| Crystal | Symmetry | System | Theory | Strain energy E_s [meV per atom] | Mean in-plane normal stress in the tension-positive convention [GPa] |
|---|---|---|---|---|---|
| KTaO3 | Pm-3m | +1.6% biaxial strain in the (001) plane | DFT-PBEsol | 9.316 | 7.381 |